Simulation summary

When the (100) surface of CeIr2 (space group Fd-3m) (ending in 2 Ir over Ce and, on the other side, ending in Ce over 2 Ir) is calculated with r²SCAN, the averaged surface energy E_surf is 1.93 J m⁻² and the mean direction-averaged surface stress (tensile positive) is 1.8 N/m. When the (111) face of B2 ScCu (space group No. 221) (Sc termination above Cu and, on the other side, Cu termination above Sc) is calculated with r²SCAN, the averaged surface energy E_surf is 1.57 J m⁻² and the mean direction-averaged surface stress (tensile positive) is 1.3 N/m.